DFT results

* WC(112̄0) on a fcc Co(100) substrate, coincidence cell 4: r²SCAN+rVV10 work of separation 4.56 J/m2, closest atomic contact across the interface 1.98 Å, contact potential difference 0.322 eV
* Fm-3m Ir(111) on P-3m1 La2O3(0001), fit 2: r²SCAN+rVV10 with HSE06 band edges (remark: this method failed a lab check: a barrier's change between two metals on one substrate) n-type Schottky barrier height 2.90 eV, p-type Schottky barrier height 2.37 eV
* Ba₂ZrS₄(001) on a ZnO(101̄0) substrate: r²SCAN+rVV10 work of separation 1.50 J/m2, closest atomic contact across the interface 2.33 Å, interfacial dipole shift -1.54 eV
* monoclinic ordered BeSnSb₀.₅P₁.₅ (C2, monoclinic): r²SCAN crystal density 4.49 g/cc, decomposition energy (negative if stable) 52 meV/atom, crystal binding energy relative to isolated atoms 3.54 eV atom⁻¹
* InSb(110) on a MgWO₄(010) substrate: r²SCAN+rVV10 work of separation 0.241 J/m2, closest atomic contact across the interface 3.04 Å, interfacial dipole shift -0.174 eV
* monoclinic ZnMg₂S₃ (Cc, monoclinic): HSE smallest HSE06 direct gap between the first and second conduction bands near the band edge (up to 5 eV) 1.24 eV
* C2/m Zn2V2O7(021) on F-43m GaSb(110): r²SCAN+rVV10 work of separation 0.804 J/m2, closest atomic contact across the interface 1.92 Å, interfacial dipole shift 1.14 eV
* Ag(111) on an AuSn(0001) substrate, coincidence cell 3: r²SCAN+rVV10 closest atomic contact across the interface 2.65 Å, contact potential difference -0.120 eV
* tetragonal IrRh₃ (I4/mmm, tetragonal): r²SCAN total magnetic moment per atom 0.00 μ_B/atom
* SrCN₂(011̄2)/CdZnTe₂(100) [zincblende (110)] junction: r²SCAN+rVV10 with HSE06 band edges hole barrier from SrCN₂ into CdZnTe₂ -1.48 eV, electron barrier from CdZnTe₂ into SrCN₂ 1.40 eV
* InBO₃(101̄1)/SnWO₄(010) junction: r²SCAN+rVV10 with HSE06 band edges hole barrier from InBO₃ into SnWO₄ -2.21 eV, electron barrier from SnWO₄ into InBO₃ 0.773 eV
* LuMg(110) on a TaC(100) substrate: r²SCAN+rVV10 work of separation 2.87 J/m2, closest atomic contact across the interface 2.25 Å, contact potential difference 0.199 eV